Computed values

Task: estimate the r2SCAN meta-GGA result for orthorhombic YZr₂Al (Cmcm, No. 63).
Answer: colour parameter L* 76, a* 3, CIE 1976 b* coordinate -3 and CIELAB chroma C* 4